Simulation summary

Q: What does DFT-r2SCAN give for an O atom (bonded to 1 In, 2 Ga and 1 Zn; 3.50 Å from the defect) at interstitial H (charge -1; as H on metal; nearest metals In at 1.9 Å, In at 2.0 Å, Zn at 2.2 Å, Ga at 3.2 Å and Zn at 3.3 Å) in amorphous InGaZnO4 of low density (5.53 g/cm³) (remark: such values missed their lab check; a learned potential made the glass; usually not the lowest form at this charge)?
A: The C_Q(¹⁷O) is 2.45 MHz and the asymmetry η$_Q$ of the quadrupole coupling tensor is 0.82.